Simulation summary

At the DFT (r2SCAN) level, YZnGa₃ (C2, monoclinic) shows an imaginary part of the interband dielectric function at 0.5 eV of 81, an imaginary part of the interband dielectric function at 0.75 eV of 56, an imaginary part of the interband dielectric function at 1 eV of 41, an imaginary part of the interband dielectric function at 1.25 eV of 38, an imaginary part of the interband dielectric function at 1.5 eV of 37 and an imaginary part of the interband dielectric function at 2 eV of 28.
At the DFT (r2SCAN) level, Ba4Mg3Ga (P4/mmm) shows an imaginary part of the interband dielectric function at 3 eV of 6.2 and an imaginary part of the interband dielectric function at 5 eV of 2.2.
According to DFT (r2SCAN), CuNi₂Te₄ (Fd3̄m, cubic) has an imaginary part of the interband dielectric function at 3 eV of 7.2 and an imaginary part of the interband dielectric function at 5 eV of 7.8.
According to DFT (r2SCAN), Sc3MgIr2 (P4/mmm) has an imaginary part of the interband dielectric function at 0.5 eV of 49, an imaginary part of the interband dielectric function at 0.75 eV of 35, an imaginary part of the interband dielectric function at 1 eV of 39, an imaginary part of the interband dielectric function at 1.25 eV of 42, an imaginary part of the interband dielectric function at 1.5 eV of 25 and an imaginary part of the interband dielectric function at 2 eV of 14.
At the DFT (r2SCAN) level, Hf₂Ta₂AlC₃ (P6₃/mmc, hexagonal) shows an imaginary part of the interband dielectric function at 3 eV of 16 and an imaginary part of the interband dielectric function at 5 eV of 9.8.
According to DFT (r2SCAN), Pd₄PtZn₃ (Pmmm, orthorhombic) has an imaginary part of the interband dielectric function at 3 eV of 10 and an imaginary part of the interband dielectric function at 5 eV of 5.6.
At the DFT (r2SCAN) level, YNi3Ga2 (P6/mmm) shows an imaginary part of the interband dielectric function at 0.5 eV of 52, an imaginary part of the interband dielectric function at 0.75 eV of 47, an imaginary part of the interband dielectric function at 1 eV of 27, an imaginary part of the interband dielectric function at 1.25 eV of 21, an imaginary part of the interband dielectric function at 1.5 eV of 17 and an imaginary part of the interband dielectric function at 2 eV of 8.7.
At the DFT (r2SCAN) level, La₃ZrAl₈ (R3m, rhombohedral) shows an imaginary part of the interband dielectric function at 3 eV of 18 and an imaginary part of the interband dielectric function at 5 eV of 9.0.